According to r2SCAN, Ba4Pd3 [I-43d] has a magnitude of e²qQ/h at the Pd site of 76.1 MHz and a highest ν_NQR(Pd) of 22.8 MHz.
According to r2SCAN, Sr2CeBiO6 [P2_1/c] has a magnitude of e²qQ/h at the Bi site of 44.0 MHz and a highest ν_NQR(Bi) of 6.93 MHz.
According to r2SCAN, ZrTi2C3 [P-3m1] has a magnitude of e²qQ/h at the Ti site of 0.809 MHz and a highest ν_NQR(Ti) of 0.173 MHz.
According to r2SCAN, La2Cu2Al3 [C2/m] has a magnitude of e²qQ/h at the Cu site of 8.22 MHz and a highest ν_NQR(Cu) of 4.13 MHz.
At the r2SCAN level, Ba2SrRhO6 [Fm-3m] shows a magnitude of e²qQ/h at the O site of 3.75 MHz and a highest ν_NQR(O) of 1.12 MHz.
According to r2SCAN, LaPd2GaGe [P4/nmm] has a magnitude of e²qQ/h at the Ga site of 9.52 MHz, a highest ν_NQR(Ga) of 4.76 MHz, a Vzz at the Ge nucleus of 0.39 ×10²¹ V/m², a η of the EFG at Ge of 0.00, a magnitude of e²qQ/h at the Ge site of 1.83 MHz and a highest ν_NQR(Ge) of 0.305 MHz.
At the r2SCAN level, BaAl(BO3)F2 [P-62c] shows a magnitude of e²qQ/h at the Al site of 5.48 MHz, a highest ν_NQR(Al) of 1.65 MHz, a Vzz at the B nucleus of 2.56 ×10²¹ V/m², a η of the EFG at B of 0.00, a magnitude of e²qQ/h at the B site of 2.51 MHz and a highest ν_NQR(B) of 1.26 MHz.
According to r2SCAN, CdSiN2 [I-42d] has a magnitude of e²qQ/h at the N site of 0.645 MHz and a highest ν_NQR(N) of 0.552 MHz.
According to r2SCAN, MgPt5As [P4/mmm] has a magnitude of e²qQ/h at the As site of 30.9 MHz and a highest ν_NQR(As) of 15.5 MHz.
According to r2SCAN+U, SrIn2CrF8 [P-1] has a magnitude of e²qQ/h at the In site of 249 MHz, a highest ν_NQR(In) of 41.0 MHz, a Vzz at the Cr nucleus of -1.15 ×10²¹ V/m², a η of the EFG at Cr of 0.67, a magnitude of e²qQ/h at the Cr site of 4.18 MHz and a highest ν_NQR(Cr) of 2.24 MHz.
At the r2SCAN level, Sc2(SO4)3 [R-3c] shows a magnitude of e²qQ/h at the S site of 1.49 MHz and a highest ν_NQR(S) of 0.748 MHz.
According to r2SCAN+U, zincochromite (ZnCr2O4) has a magnitude of e²qQ/h at the Cr site of 2.51 MHz, a highest ν_NQR(Cr) of 1.28 MHz, a Vzz at the O nucleus of 2.13 ×10²¹ V/m², a η of the EFG at O of 0.01, a magnitude of e²qQ/h at the O site of 1.32 MHz and a highest ν_NQR(O) of 0.396 MHz.
According to r2SCAN, MgPtGe [Pnma] has a magnitude of e²qQ/h at the Ge site of 28.1 MHz and a highest ν_NQR(Ge) of 4.33 MHz.
At the r2SCAN level, Cu2MnHfS4 [I-42m] shows a magnitude of e²qQ/h at the Mn site of 6.53 MHz, a highest ν_NQR(Mn) of 1.96 MHz, a Vzz at the Hf nucleus of 0.102 ×10²¹ V/m², a η of the EFG at Hf of 0.09, a magnitude of e²qQ/h at the Hf site of 8.32 MHz and a highest ν_NQR(Hf) of 1.78 MHz.
According to r2SCAN, BaPd2In3 [Cmcm] has a magnitude of e²qQ/h at the Pd site of 65.4 MHz and a highest ν_NQR(Pd) of 18.8 MHz.
According to r2SCAN+rVV10, CsRbNa2Br4 [P2/m] has a magnitude of e²qQ/h at the Rb site of 13.4 MHz and a highest ν_NQR(Rb) of 6.72 MHz.
According to r2SCAN, Sc4PdGaAl2 [R-3m] has a magnitude of e²qQ/h at the Ga site of 2.83 MHz, a highest ν_NQR(Ga) of 1.42 MHz, a Vzz at the Al nucleus of 0.11 ×10²¹ V/m², a η of the EFG at Al of 0.00, a magnitude of e²qQ/h at the Al site of 0.403 MHz and a highest ν_NQR(Al) of 0.121 MHz.
At the r2SCAN level, stannite CuZn2GaSe4 [I-42m] shows a magnitude of e²qQ/h at the Zn site of 0.417 MHz, a highest ν_NQR(Zn) of 0.125 MHz, a Vzz at the Ga nucleus of -0.20 ×10²¹ V/m², a η of the EFG at Ga of 0.00, a magnitude of e²qQ/h at the Ga site of 0.833 MHz and a highest ν_NQR(Ga) of 0.417 MHz.
According to r2SCAN, Co2Ni5Pd [Pbam] has a magnitude of e²qQ/h at the Pd site of 12.0 MHz and a highest ν_NQR(Pd) of 3.19 MHz.
At the r2SCAN level, CaZrCo4P4 [P4/mmm] shows a magnitude of e²qQ/h at the Zr site of 17.3 MHz, a highest ν_NQR(Zr) of 5.19 MHz, a Vzz at the Co nucleus of -2.09 ×10²¹ V/m², a η of the EFG at Co of 0.55, a magnitude of e²qQ/h at the Co site of 21.2 MHz and a highest ν_NQR(Co) of 4.41 MHz.
At the r2SCAN level, Sc2MgPt4In [P4/mmm] shows a magnitude of e²qQ/h at the In site of 9.34 MHz and a highest ν_NQR(In) of 1.56 MHz.
At the r2SCAN+U level, BaMn3(BO3)4 [R32] shows a magnitude of e²qQ/h at the Mn site of 53.1 MHz and a highest ν_NQR(Mn) of 15.9 MHz.
According to r2SCAN+rVV10, C10H6Cl6N2Zn [P-4b2] has a magnitude of e²qQ/h at the N site of 3.38 MHz and a highest ν_NQR(N) of 2.70 MHz.
According to r2SCAN, Ti8NbMo2 [C2/m] has a magnitude of e²qQ/h at the Mo site of 2.57 MHz and a highest ν_NQR(Mo) of 0.680 MHz.
According to r2SCAN+rVV10, Ba2GaAsN [P2_1/m] has a magnitude of e²qQ/h at the As site of 86.3 MHz, a highest ν_NQR(As) of 49.0 MHz, a Vzz at the N nucleus of 3.03 ×10²¹ V/m², a η of the EFG at N of 0.85, a magnitude of e²qQ/h at the N site of 1.50 MHz and a highest ν_NQR(N) of 1.44 MHz.
According to r2SCAN, BaIn2Sn2 [I4/mmm] has a magnitude of e²qQ/h at the In site of 120 MHz, a highest ν_NQR(In) of 20.0 MHz, a Vzz at the Sn nucleus of -15.3 ×10²¹ V/m² and a η of the EFG at Sn of 0.00.
At the r2SCAN level, YbAs2O6 [P-31m] shows a magnitude of e²qQ/h at the O site of 6.89 MHz and a highest ν_NQR(O) of 1.86 MHz.
At the r2SCAN level, CaNbO3 [P-1] shows a magnitude of e²qQ/h at the Nb site of 25.8 MHz and a highest ν_NQR(Nb) of 4.20 MHz.
At the r2SCAN+rVV10 level, Na2BaCaCl6 [R3] shows a magnitude of e²qQ/h at the Ca site of 0.292 MHz and a highest ν_NQR(Ca) of 0.063 MHz.
According to r2SCAN, Ba2La2ZnW2O12 [R-3] has a magnitude of e²qQ/h at the La site of 3.64 MHz, a highest ν_NQR(La) of 0.781 MHz, a Vzz at the Zn nucleus of 2.85 ×10²¹ V/m², a η of the EFG at Zn of 0.00, a magnitude of e²qQ/h at the Zn site of 8.41 MHz and a highest ν_NQR(Zn) of 2.52 MHz.
At the r2SCAN level, Zr3Pd2PtAl3 [P-62m] shows a magnitude of e²qQ/h at the Pd site of 223 MHz, a highest ν_NQR(Pd) of 66.8 MHz, a Vzz at the Al nucleus of 0.83 ×10²¹ V/m², a η of the EFG at Al of 0.52, a magnitude of e²qQ/h at the Al site of 2.94 MHz and a highest ν_NQR(Al) of 0.841 MHz.
At the r2SCAN+rVV10 level, Rb2MgU2Te6 [C2/m] shows a magnitude of e²qQ/h at the Mg site of 0.736 MHz and a highest ν_NQR(Mg) of 0.197 MHz.